DFT (r2SCAN) predicts that an O atom (bonded to 1 In, 1 Ga and 1 Zn; 3.15 Å from the defect) at interstitial H (charge -1; as H on metal; nearest metals Zn at 1.7 Å, Ga at 1.8 Å, Ga at 3.0 Å, Zn at 3.3 Å and Ga at 3.3 Å) in a-InGaZnO₄ model prepared by cooling at 3 K/ps (remark: not checked against measurements; a learned potential made the glass; usually not the lowest form at this charge; includes a lasting rearrangement of the glass; without the cell's charged background, about 0.2 eV higher per unit of positive charge; with the core hole its sign may differ) has an O 1s binding energy shift in the initial-state approximation, relative to the O mean in the pristine film of -0.28 eV and an O 1s binding energy shift in the initial-state approximation, relative to the same atom without the defect of 0.08 eV. r²SCAN+rVV10 gives a vacuum-separated HfO₂ (001) slab containing 6 cation layers and constructed from the monoclinic structure (space group P21/c) (with 1 adsorbed HCl per face in a 26 Å² surface unit cell) (remark: not checked against measurements) an average metal–oxygen bond distance for surface O bonded to 4 cations of 2.19 Å, an average Bader charge of 4-fold coordinated surface O of -1.35 e, an avg. M–OH bond length (surface OH, bound to 2 cations) of 2.13 Å and an avg. OH Bader charge (at the surface, bound to 2 cations) of -0.66 e. r²SCAN+rVV10 predicts that monoclinic (P21/c) ZrO2 with Ge on 6.25% of the cation sites, with the dopants filling adjacent cation planes in turn, normal to the polar phase's b axis (stress-free, Zr30Ge2O64 cell) has a Ge effective coordination number of 5.0, an average bond length of Ge of 1.883 Å, a Zr effective coordination number of 6.5, an average bond length of Zr of 2.131 Å, an O effective coordination number of 3.2 and an average bond length of O of 2.113 Å. r²SCAN-D4//ωB97X-D3(BJ) gives the gas-phase dissociative ionization e⁻ + WHF5 → WHF4⁺ + F + 2 e⁻ (remark: not checked against measurements) a thermodynamic threshold (T = 0 K) of 13.36 eV. r²SCAN+rVV10 predicts that a full inhibitor layer of butylphosphonic acid (bound by BuPO3H2 + OH* → PC4H10O3* + H2O) on a-TiO₂ with a surface OH coverage of 4.1 per nm² (1.46 nm² periodic slab, molecular surface concentration 3.4 nm⁻²) (remark: this method missed its lab check on layers' densities and losses; one patch of a glass that a learned potential made) has an average reaction energy per molecule of -1.29 eV and a re-adsorption reaction energy of the least strongly bound molecule of -1.02 eV. r²SCAN-D4/SMD//B3LYP-D4 with 12 explicit outer waters predicts that the reaction [Fe(C₂H₃N₃)(H₂O)₅]³⁺ + C₂H₃N₃ ⇌ [Fe(C₂H₃N₃)₂(H₂O)₄]³⁺ + H₂O in aqueous solution (ligand, in any protonation state: 1,2,4-triazole) (remark: the same calculation in ωB97M-V/SMD missed its lab check; the method's mean absolute error on like measurements is 1.9 log units) has a log K for binding at 25 °C of -0.6. HSE06 on r²SCAN geometries predicts that an O atom (bonded to 2 Ga and 1 Zn; 3.09 Å from the defect) at an O vacancy (charge 0; the missing O was bonded to 1 Ga and 3 Zn; nearest metals Zn at 1.5 Å, Ga at 1.7 Å, Zn at 1.8 Å, Zn at 2.5 Å and Ga at 3.3 Å) in a-GaZnO (Ga:Zn = 1:1) (remark: such values missed their lab check; a learned potential made the glass) has a ¹⁷O quadrupole coupling constant (C_Q) of -4.53 MHz. DFT (r2SCAN) predicts that vacancy-compensated, anion-doped Pca2₁ HfO₂ with N on 9.38% of anion sites and 4.69% of O sites empty (σ = 0, Hf₃₂O₅₅N₆ simulation cell, monodomain, direction 1 = longest axis, direction 3 = +P defined from the fluorite structure) (remark: not checked against measurements) has an elastic constant C11 of 370 GPa, an elastic constant C22 of 408 GPa, an elastic constant C33 of 436 GPa, an elastic constant C23 of 142 GPa, an elastic constant C13 of 112 GPa and an elastic constant C12 of 141 GPa. hybrid DFT (HSE06) gives Sc on Mg's site in MgO [Fm-3m] (remark: this method missed its lab check on levels) a photoluminescence linewidth at 300 K for recombination of a valence-band hole with the defect in charge state 0 of 0.78 eV. scalar-relativistic r²SCAN predicts that an isolated pair of neutral Zn and W atoms (lowest electronic state found) has an energy difference ΔE between the second-lowest and lowest electronic configurations found at a separation of 0.35 Å of 0.25 eV, an energy difference ΔE between the second-lowest and lowest electronic configurations found at a separation of 0.5 Å of 0.82 eV, an energy difference ΔE between the second-lowest and lowest electronic configurations found at a separation of 0.6 Å of 0.16 eV, an energy difference ΔE between the second-lowest and lowest electronic configurations found at a separation of 0.8 Å of 0.50 eV, an energy difference ΔE between the second-lowest and lowest electronic configurations found at a separation of 0.9 Å of 0.06 eV and an energy difference ΔE between the second-lowest and lowest electronic configurations found at a separation of 1 Å of 0.08 eV. scalar-relativistic Hartree-Fock predicts that an isolated pair of neutral Mn and I atoms (lowest electronic state found, classical scattering by the repulsive part of the potential, by centre-of-mass energy) (remark: not checked against measurements) has a momentum-transfer cross section at 100 eV of 4.81 Å², a momentum-transfer cross section at 300 eV of 2.93 Å², a momentum-transfer cross section at 1000 eV of 1.52 Å² and a momentum-transfer cross section at 3000 eV of 0.790 Å². RPBE//PBE0-D3(BJ) gives the gas-phase reaction CH3N(CH3)CH2C(CH3)O → CH3C(CH2)O + N(CH3)2 (remark: not checked against measurements) a ΔH_r(T = 298 K) of 234.6 kJ/mol.